Calculated properties

[transition-state theory on r2SCAN+rVV10] clean Cu(111), tricarbonyl(trimethylenemethane)ruthenium adsorbed on a full inhibitor layer of 1,2,4-triazole (bound by triazole → C2H2N3* + ½ H2; 5.4 per nm²), 1.48 nm² cell, gas at 10 Pa (remark: not checked against measurements; with estimated vibrations): common logarithm of the fraction of sites occupied by the intact molecule at equilibrium at 250 °C, disregarding reactions = -10.1
[transition-state theory on ωB97M-V//r2SCAN+rVV10] amorphous HfO₂ surface with an OH density of 6.7 nm⁻² and chemisorbed O-Co(C₅H₅)* formed when cobaltocene reacts at O-H* and releases CpH, H2 adsorbed, 1.19 nm² cell, gas at 10 Pa (remark: not checked against measurements; one patch of a glass that a learned potential made; the precursor's own reaction is doubtful; the reference surface relaxed to a lower form): common logarithm of the fraction of sites occupied by the intact molecule at equilibrium at 250 °C, disregarding reactions = -7.4
[transition-state theory on optB88-vdW//r2SCAN+rVV10] TiN(111), with a full layer of NH in the places of the next N, MoF6 adsorbed, 0.93 nm² cell, gas at 10 Pa (remark: not checked against measurements; crowded by its periodic images; the adsorbed molecule is an ion): common logarithm of the fraction of sites occupied by the intact molecule at equilibrium at 250 °C, disregarding reactions = 0.0
[transition-state theory on r2SCAN+rVV10] clean W(110), bis(ethylcyclopentadienyl)ruthenium adsorbed on a full inhibitor layer of butanethiol (bound by BuSH → C4H9S* + ½ H2; 6.1 per nm²), less one molecule per cell,, 1.48 nm² cell, gas at 10 Pa (remark: not checked against measurements; the reference layer relaxed to a lower form; with estimated vibrations): common logarithm of the fraction of sites occupied by the intact molecule at equilibrium at 250 °C, disregarding reactions = -9.5
[transition-state theory on optB88-vdW//r2SCAN+rVV10] a-SiO₂ with a surface OH coverage of 4.1 per nm², dicarbonyl(methylcyclopentadienyl)(nitrosyl)molybdenum adsorbed on a full inhibitor layer of acetic acid (bound by AcOH + OH* → C2H3O2* + H2O; 3.4 per nm²), less one molecule per cell,, 1.45 nm² cell, gas at 10 Pa (remark: not checked against measurements; one patch of a glass that a learned potential made; the slab has a lower form; with estimated vibrations): common logarithm of the fraction of sites occupied by the intact molecule at equilibrium at 250 °C, disregarding reactions = -5.7
[transition-state theory on rev-vdW-DF2//r2SCAN+rVV10] clean Ru(0001), tricarbonyl(trimethylenemethane)ruthenium adsorbed on a full inhibitor layer of octylphosphonic acid (bound by OctPO3H2 → PC8H18O3* + ½ H2; 5.7 per nm²), less one molecule per cell,, 1.57 nm² cell, gas at 10 Pa (remark: not checked against measurements; the reference layer relaxed to a lower form; with estimated vibrations): common logarithm of the fraction of sites occupied by the intact molecule at equilibrium at 250 °C, disregarding reactions = -9.2
[transition-state theory on r2SCAN+rVV10] Si(100)-(2×1), with one OH and one H on each dimer, and every OH on the same side of the row, bis(cyclopentadienyl)ruthenium adsorbed, 1.18 nm² cell, gas at 10 Pa (remark: not checked against measurements): common logarithm of the fraction of sites occupied by the intact molecule at equilibrium at 250 °C, disregarding reactions = -5.2
[transition-state theory on r2SCAN+rVV10] bare amorphous Al2O3, bis(cyclopentadienyl)ruthenium adsorbed, 1.11 nm² cell, gas at 10 Pa (remark: includes a rearrangement of the surface; one patch of a glass that a learned potential made): common logarithm of the fraction of sites occupied by the intact molecule at equilibrium at 250 °C, disregarding reactions = -2.6
[transition-state theory on r2SCAN+rVV10] hydroxylated rutile SnO₂(110) (4.7 terminal and 4.7 bridging OH per nm²), tricarbonyl(trimethylenemethane)ruthenium adsorbed, 1.29 nm² cell, gas at 10 Pa (remark: not checked against measurements; sensitive to the slab's thickness): common logarithm of the fraction of sites occupied by the intact molecule at equilibrium at 250 °C, disregarding reactions = -8.4
[transition-state theory on optB88-vdW//r2SCAN+rVV10] bare CoSi₂(111) slab with a Si-Co-Si top trilayer, tricarbonyl(trimethylenemethane)ruthenium adsorbed, 1.10 nm² cell, gas at 10 Pa (remark: not checked against measurements; a lower, reacted state exists; includes a rearrangement of the surface; the adsorbed molecule has a nearly broken bond): common logarithm of the fraction of sites occupied by the intact molecule at equilibrium at 250 °C, disregarding reactions = 0.0